DFT results

H-Ge(111) surface with each top Ge atom singly terminated, etch step H(g) → H (on the site's neighbour Ge), with the surface's Ge-Ge parted (the first reaction of H• near the Ge-Ge back bond of (*Ge)3GeH), 1.25 nm² slab model by HSE06-D3(BJ)//r2SCAN+rVV10 (remark: its k-points omit Γ, so the gap may be too wide) → computed gap of the thin slab with its surface states (before the step) 1.82 eV, highest occupied level of the slab (before the step, relative to vacuum) -4.86 eV, lowest unoccupied level of the slab (before the step, relative to vacuum) -3.04 eV, computed gap of the thin slab with its surface states (with the products adsorbed) 0.83 eV
β-Si3N4(0001) (NH2: 6.0/nm², NH: 6.0/nm²), reaction N-H* + Ta(NtBu)(NEt2)3 → N-Ta(NHtBu)(NEt2)3* (addition across a double bond), lateral cell size 1.50 nm² by r2SCAN+rVV10 → computed gap of the thin slab with its surface states (before the step) 3.70 eV, computed gap of the thin slab with its surface states (at the transition state) 2.36 eV, computed gap of the thin slab with its surface states (with the products adsorbed) 3.02 eV
fluorinated bixbyite In2O3(111), with 10.1 F per nm², etch step *InF3 + *O + HF(g) + HF(g) → *InF3-F + *O-H + HF(g) (HF splitting its H-F bond over InF3 and O, with a second HF as the proton's relay), at a site with one In that starts bonded to O at 2.09, O at 2.17, O at 2.29, F at 2.11, F at 2.16 and F at 2.24 Å, 1.78 nm² cell by r2SCAN+rVV10 (remark: one edge is a state of the slab's back; the surface has many forms, and lower ones may exist) → computed gap of the thin slab with its surface states (before the step) 1.51 eV
hydroxylated α-Al2O3(0001) slab carrying 15.3 bridging OH groups per square nanometre, reaction O-H* + BEt3 → O-BEt2* + C2H6 (first ligand exchange), lateral cell size 1.37 nm² by HSE06-D3(BJ)//r2SCAN+rVV10 (remark: other bonds change too) → computed gap of the thin slab with its surface states (at the transition state) 5.11 eV, computed gap of the thin slab with its surface states (after the step, with any gaseous product gone) 5.57 eV, highest occupied level of the slab (after the step, with any gaseous product gone, relative to vacuum) -6.40 eV, lowest unoccupied level of the slab (after the step, with any gaseous product gone, relative to vacuum) -0.84 eV
Cl/Si(100)-(2×1) with Cl-Si-Si-Cl dimers, etch step (*Si)2(*SiCl)Si• + Cl2(g) → (*Si)2(*SiCl)SiCl + Cl(g) (the dangling bond taking Cl from Cl2), 1.18 nm² slab model by HSE06-D3(BJ)//r2SCAN+rVV10 (remark: its electronic state is in doubt; its k-points omit Γ, so the gap may be too wide) → computed gap of the thin slab with its surface states (at the transition state) 0.62 eV
hydroxylated m-ZrO2(-111) with 4.5 bridging OH per nm², reaction O-H* + O-Zr(NEt2)3* → (O)2Zr(NEt2)2* + HNEt2 (later ligand exchange; following O-H* + Zr(NEt2)4 → O-Zr(NEt2)3* + HNEt2; the grafted Zr is bonded to two O of the surface), lateral cell size 1.33 nm² by HSE06-D3(BJ)//r2SCAN+rVV10 → computed gap of the thin slab with its surface states (before the step) 3.96 eV, highest occupied level of the slab (before the step, relative to vacuum) -5.31 eV, lowest unoccupied level of the slab (before the step, relative to vacuum) -1.35 eV, computed gap of the thin slab with its surface states (at the transition state) 4.00 eV
Si0.5Ge0.5(100)-(2×1):H (one H per dimer atom), etch step (*Ge)2(*SiH)Ge• + NF3(g) → (*Ge)2(*SiH)GeF + NF2(g) (the dangling bond taking F from NF3), 1.22 nm² slab model by HSE06-D3(BJ)//r2SCAN+rVV10 (remark: its k-points omit Γ, so the gap may be too wide; one random arrangement of the alloy) → computed gap of the thin slab with its surface states (before the step) 1.23 eV, highest occupied level of the slab (before the step, relative to vacuum) -5.16 eV, lowest unoccupied level of the slab (before the step, relative to vacuum) -3.93 eV, computed gap of the thin slab with its surface states (at the transition state) 1.13 eV, computed gap of the thin slab with its surface states (after the step, with any gaseous product gone) 2.04 eV, highest occupied level of the slab (after the step, with any gaseous product gone, relative to vacuum) -5.59 eV
otherwise H-covered AlN(0001) surface, reaction SiH2Cl2(g) + NH2* → NH(SiH2Cl)* + HCl(g) (exchange with a surface group; the molecule's Si atom gives one of its own H atoms to the leaving group, and takes the surface's) at a surface Al atom, H on three top atoms in four, a neighbouring Al bears H, 1.00 nm² cell by HSE06-D3(BJ)//r2SCAN+rVV10 (remark: its k-points omit Γ, so the gap may be too wide; the surface rearranged as it relaxed) → computed gap of the thin slab with its surface states (before the step) 5.01 eV, highest occupied level of the slab (before the step, relative to vacuum) -8.07 eV, lowest unoccupied level of the slab (before the step, relative to vacuum) -3.06 eV, computed gap of the thin slab with its surface states (after the step, with any gaseous product gone) 4.81 eV, highest occupied level of the slab (after the step, with any gaseous product gone, relative to vacuum) -7.58 eV, lowest unoccupied level of the slab (after the step, with any gaseous product gone, relative to vacuum) -2.77 eV
(101) surface of α-cristobalite SiO2 with a single-silanol density of 4.9 nm⁻², etch step (*O)SiF2(CH3) + HF(g) → *OH + SiF3(CH3)(g) (HF breaking the last Si-O back bond), 1.63 nm² slab model by HSE06-D3(BJ)//r2SCAN+rVV10 → computed gap of the thin slab with its surface states (before the step) 7.76 eV, highest occupied level of the slab (before the step, relative to vacuum) -9.04 eV, lowest unoccupied level of the slab (before the step, relative to vacuum) -1.28 eV, computed gap of the thin slab with its surface states (at the transition state) 7.79 eV, computed gap of the thin slab with its surface states (after the step, with any gaseous product gone) 7.75 eV, highest occupied level of the slab (after the step, with any gaseous product gone, relative to vacuum) -9.19 eV
bare GaN(10-10), reaction ZnEt2 → ZnEt* + Et* (dissociative adsorption), lateral cell size 0.99 nm² by HSE06-D3(BJ)//r2SCAN+rVV10 → computed gap of the thin slab with its surface states (before the step) 2.82 eV, highest occupied level of the slab (before the step, relative to vacuum) -6.30 eV, lowest unoccupied level of the slab (before the step, relative to vacuum) -3.49 eV, computed gap of the thin slab with its surface states (with the products adsorbed) 2.87 eV
bare monoclinic HfO2(-111), reaction H2 → H* + H* (dissociative adsorption), 1.31 nm² cell by r2SCAN+rVV10 → computed gap of the thin slab with its surface states (before the step) 4.52 eV, computed gap of the thin slab with its surface states (at the transition state) 4.22 eV, computed gap of the thin slab with its surface states (with the products adsorbed) 3.54 eV